B3O3N (space group Cm), (001) surface by r²SCAN -> surface energy per unit area 0.06 J m⁻²
Sr2FeRuO6 (space group P1), (110) surface plane by r²SCAN (remark: may be polar) -> surface energy per unit area 1.36 J m⁻²
MnCoSi (space group P-62m), (11-21) surface plane by r²SCAN -> surface energy per unit area 1.75 J m⁻²
KNaHgSn (space group P21/m), (001) surface plane by r2SCAN+rVV10 -> surface energy per unit area 0.39 J m⁻²